First-principles data

hybrid DFT (HSE06) run on BN (boron nitride) (F-43m), silver interstitial defect (Ag_i) finished: distance from the Ag atom to its nearest neighbour, N (charge +2) = 1.83 Å